Computed values

Compound & Symmetry & Case & Method & Remark & Result \\
\hline
Cd4ZnTe5 & R3m, no. 160 & - & Stillinger-Weber (force field) & - & G_Hill 19.96 GPa; Young's modulus (Voigt–Reuss–Hill average) 52.18 GPa; second-order elastic constant C11 76.47 GPa; second-order elastic constant C12 32.62 GPa; second-order elastic constant C13 28.61 GPa; second-order elastic constant C33 73.62 GPa \\
Hf4ZnPbC2 & P-6m2 & - & MS2 & - & computed E_g 0.00 eV \\
Sr3Mn2O8 & R-3m, no. 166 & - & DFT (PBEsol) & - & net magnetization 0.31 μB per atom \\
W3Mo2Si10 & C2/m & - & DFT (PBEsol) & - & density of states within about 0.4 eV of the Fermi energy 0.126 states/eV per atom \\
InGaO3 & R3c & +3% biaxial strain in the (11-20) plane & PW91 & - & elastic strain energy 14.33 meV atom⁻¹; average in-plane normal stress (+ tensile, − compressive) 6.199 GPa \\
Al3GaSb2As2 & Fmm2, no. 42 & ε_biax = -0.8% in the (001) plane & DFT (PBE) & doubtful & electron effective mass 0.07 mₑ \\
CdCu3O4 & P3m1, no. 156 & - & PET-OMat-S (machine-learned potential) & - & lowest optical phonon frequency at Γ (imaginary shown as negative) 24.08 cm^-1 \\
ZrHfO4 & P21 & - & DFT (PBEsol) & - & volume 11.5 Å³/atom \\
MgCo2O3 & P3m1, no. 156 & at 16 gigapascals & DFT (PBE) & - & largest on-site spin moment 2.396 μB \\
AgAu2Sn & Pmm2, no. 25 & - & DFT (PBEsol) & - & volume 18.4 Å³/atom \\
TiSnS4 & Imma & - & AM05 & - & volume 21.8 Å³/atom \\
W2MoS3Se3 & - & atomically thin sheet, in-plane ε_xx = ε_yy = +1% & GLLB-SC & - & computed E_g^dir 2.033 eV \\